Simulation summary

MgO(100) at zero adsorbate coverage, ligand transfer O* + CH3COCl → O-CO(CH3)* + Cl*, which hands Cl to a top Mg atom (originally bonded to 5 O), 1.41 nm^2 surface supercell by RPBE//r2SCAN+rVV10 (remark: not checked against measurements) => activation barrier (from the adsorbed state) 0.30 eV, transition-state energy (relative to the separated reactants) 0.57 eV, reverse barrier 1.02 eV, overall barrier (largest rise from any state to a later one) 0.57 eV
bare monoclinic-phase HfO<sub>2</sub>(-111), reaction H2O → OH* + H* (dissociative adsorption), slab area 1.31 nm² per cell by rev-vdW-DF2//r2SCAN+rVV10 (remark: r2SCAN+rVV10 missed its lab check on barriers; a lower path may exist) => activation barrier (from the adsorbed state) 0.27 eV, transition-state energy (relative to the separated reactants) -1.04 eV, reverse barrier 0.20 eV
β-Si3N4(0001) with 6.0 NH2 and 6.0 NH per nm², reaction N-H* + SbCl3 → N-SbCl2* + HCl (first ligand exchange), 1.50 nm² cell by rev-vdW-DF2//r2SCAN+rVV10 (remark: r2SCAN+rVV10 missed its lab check on barriers; a higher saddle may lie on the way; no saddle was found) => activation barrier (from the adsorbed state) 1.60 eV
amorphous-phase In<sub>2</sub>O<sub>3</sub>, reaction In-O + H2 → In-H + H-O of one molecule with one In-O bond, one reaction site selected for a low transition state, bond length 2.13 Å, 5 O on the attacked In, 4 In on the leaving O, angles to that bond at O of 102°, 112° and 141° by PBE0-D3(BJ) on r2SCAN+rVV10 geometries (remark: barely checked against measurements; a learned potential made the glass; other bonds change too; probably about 0.2 eV too low, to judge by coupled cluster on molecules; the search is unsure in glasses with a metal; reducing the cations instead may be far more favourable; next to no barrier is left with zero-point energy) => activation barrier (from the molecule's lowest state beside the bond) 0.00 eV
Ge(111), with one H on each top Ge atom, etch step (*Ge)GeH2F → *GeF + GeH2(g) (GeH2 leaving), 1.25 nm² cell by HSE06-D3(BJ)//r2SCAN+rVV10 with a CCSD(T) cluster correction (remark: r2SCAN+rVV10 missed its lab check on barriers; the products lie above the transition state; the saddle covers only part of the step) => activation barrier 1.77 eV, overall barrier (largest rise from any state to a later one, desorption included) 2.35 eV
otherwise adsorbate-free AlN(10-10), reaction N2H4(g) + H* → N2H3* + H2(g) (exchange with a surface group; the molecule's H atom bonds to the surface group's H atom, and the rest of the molecule stays on the surface) at a surface Al atom, slab area 1.23 nm² per cell by HSE06-D3(BJ)//r2SCAN+rVV10 (remark: not checked against measurements; a higher saddle may lie on the way; the barrier may be largely the molecule's release from another site; the saddle covers only a later part of the step; the saddle may be that of another motion) => activation barrier (from the adsorbed state) 1.63 eV, transition-state energy (relative to the separated reactants) -1.13 eV, overall barrier (largest rise from any state to a later one, desorption included) 1.92 eV
Ru(10-10) + 1.1 F nm⁻² (terrace), etch step *RuO2F + *F → RuO2F2(g) (the Ru is an adatom, and takes F from the terrace), 0.92 nm^2 surface supercell by r2SCAN+rVV10 (remark: not checked against measurements; a higher saddle may lie on the way; r2SCAN+rVV10's magnetism here may be an artefact; the initial surface has a lower form) => activation barrier 1.20 eV, overall barrier (largest rise from any state to a later one, desorption included) 7.01 eV
amorphous-phase HfAl<sub>2</sub>O<sub>5</sub>, reaction Hf-O + NH3 → Hf-NH2 + H-O of one molecule with one Hf-O bond, one 1.95 Å bond chosen for a low-energy saddle point, first coordination shell 6 O around the attacked Hf and 1 Al + 1 Hf around the leaving O, whose bond angle is 161° by rev-vdW-DF2 on r2SCAN+rVV10 geometries (remark: barely checked against measurements; a learned potential made the glass; other bonds change too; probably about 0.2 eV too low, to judge by coupled cluster on molecules; the search is unsure in glasses with a metal; next to no barrier is left with zero-point energy; the attacked bond doesn't fully break) => activation barrier (from the molecule's lowest state beside the bond) 0.04 eV
2×1-reconstructed Si(100) surface with each dimer atom capped by a single hydrogen atom, reaction Si-H* + B(OiPr)3 → Si-B(OiPr)2* + iPrOH (ligand exchange on a hydrogen-ended surface), slab area 1.18 nm² per cell by rev-vdW-DF2//r2SCAN+rVV10 (remark: not checked against measurements) => activation barrier (from the adsorbed state) 1.98 eV, transition-state energy (relative to the separated reactants) 1.37 eV, reverse barrier (from the adsorbed products) 0.66 eV, overall barrier (largest rise from any state to a later one, desorption included) 1.98 eV
a-SiO<sub>2</sub> with an areal fluorine density of 4.1×10¹⁴ cm⁻², ligand transfer F* + B(CH3)3 → CH3* + BF(CH3)2, which hands CH3 to a top Si atom (originally bonded to 3 O and 1 F), 1.45 nm^2 surface supercell by r2SCAN+rVV10 (remark: this method missed its lab check on barriers; one patch of a glass that a learned potential made; the surface is metastable, as it has a lower form) => activation barrier (from the adsorbed state) 1.99 eV, transition-state energy (relative to the separated reactants) 1.52 eV, reverse barrier (from the adsorbed products) 2.17 eV, overall barrier (largest rise from any state to a later one, desorption included) 1.99 eV
hydrogenated amorphous SiC with 42 atomic percent hydrogen (simulated as Si<sub>40</sub>C<sub>44</sub>H<sub>60</sub>), reaction Si-H + H2S → Si-SH + H2 of one molecule with one Si-H bond, for the bond with the lowest-lying transition state identified by PBE0-D3(BJ) on r2SCAN+rVV10 geometries (remark: barely checked against measurements; the glass is a bond-switching model; probably about 0.2 eV too low, to judge by coupled cluster on molecules) => activation barrier (from the molecule's lowest state beside the bond) 1.54 eV
SiOₓ glass (x = 1.75, simulated as Si<sub>40</sub>O<sub>70</sub>), reaction Si-Si + NH3 → Si-NH2 + H-Si of one molecule with one Si-Si bond, for the bond with the lowest-lying transition state identified by PBE0-D3(BJ) on r2SCAN+rVV10 geometries (remark: barely checked against measurements; the glass is a bond-switching model; probably about 0.2 eV too low, to judge by coupled cluster on molecules) => activation barrier (from the molecule's lowest state beside the bond) 2.06 eV